First-principles data

Within r²SCAN+U, Mn(NO<sub>3</sub>)<sub>2</sub> (manganous nitrate) [#205] is found to have a single-axis rms displacement u<sub>rms</sub> (Mn, 0 K) of 0.054 angstrom, a single-axis rms displacement u<sub>rms</sub> (N, 0 K) of 0.058 angstrom and a single-axis rms displacement u<sub>rms</sub> (O, 0 K) of 0.074 angstrom.
Holes in AuPO4 [C2/c] was studied in HSE06 + SOC, where its (PF/τ)_max (300 K) equals 26 ×10¹⁰ W/(m K² s), its (PF/τ)_max (600 K) equals 29 ×10¹⁰ W/(m K² s) and its (PF/τ)_max (900 K) equals 28 ×10¹⁰ W/(m K² s).